DFT results

Task: estimate the DFT-r2SCAN result for a neutral Ti vacancy (next to 4 Rh and 10 Ti) in Ti2Rh (Cmcm) (36-atom cell).
Answer: electronic DOS in a window of about ±0.4 eV centered on the Fermi energy 0.877 states/eV per atom

Q: What does DFT-PBEsol give for LaBiFe$_{2}$O$_{6}$ (R32)?
A: The electronic DOS in a window of about ±0.4 eV centered on the Fermi energy is 0.590 states/eV per atom, the spin polarization P close to the Fermi level is -62.23 % and the maximum spin magnetic moment on a single atom is 2.659 Bohr magnetons.

Task: estimate the DFT-HSE06 result for the (100) surface of Ga5P2As2Sb (C2) (8.9 Å film).
Answer: calculated E$_{g}$ 1.25 eV

Task: estimate the HSE12 result for the (100) surface plane of In$_{3}$Ga$_{2}$Te$_{5}$ (I4/mmm) (8.6 Å thick).
Answer: calculated E$_{g}$ 0.00 eV